{"formula": "triclinic PdPtTi4Sn14O40", "sg": "#2", "xc": "r2SCANh", "calculated SOC-corrected band gap [eV]": 2.04, "density [g cm⁻³]": 6.73, "energy relative to the most stable decomposition products [meV/atom]": 25}
{"formula": "orthorhombic SrPoO3 (001)", "sg": "#33", "xc": "r2SCAN meta-GGA", "remark": "may be polar", "E_surf [J/m²]": 0.59}
{"formula": "tetragonal KTi2As2O", "sg": "#123", "xc": "r2SCAN meta-GGA", "formation energy per atom [eV/atom]": -1.54}
{"formula": "YBe2F7", "sg": "Pa-3", "xc": "DFT (PBEsol)", "K_0 [GPa]": 64}
{"formula": "monoclinic niobium nitride Nb5N6", "sg": "#12", "xc": "r2SCAN meta-GGA", "calculated VBM–CBM gap [eV]": 0.00}
{"formula": "monoclinic nickel bismuth sulfide Ni26Bi15S16", "sg": "#6", "xc": "r2SCAN+rVV10", "remark": "the magnetic order is undecided", "largest local moment [μ_B]": 0.64, "spontaneous magnetization [T]": 0.01, "absolute DOS spin polarization at E_F [%]": 1, "energy of the lowest non-ferromagnetic order relative to the ferromagnetic state [meV per magnetic atom]": 2}
{"formula": "orthorhombic InSb3S6", "sg": "#36", "xc": "r2SCAN+rVV10", "depth of the hole polaron level [eV]": 0.61, "hole self-trapping energy [eV]": 0.19}
{"formula": "monoclinic Os3As2S4", "sg": "#14", "case": "elements: metals", "xc": "r2SCAN meta-GGA", "formation energy of the most stable exchange antisite pair [eV]": 5.88}